Q: What does HSE give for the (1 1 0) Sc5IrIn4 surface (space group #123) (6.7 Å thick film) (remark: doubtful: a missing or small moment may come from starting with too little spin, or none)?
A: The magnetic moment is 0.0 μB per atom.

Task: estimate the HSE06+D3(BJ) result for neutral v_Se (site 5 of 5) in TiPt3S3Se5 (space group #8) (24 atoms per supercell, pure elements as reference) (remark: doubtful: it includes the strain energy of another functional's geometry).
Answer: formation energy 2.4 eV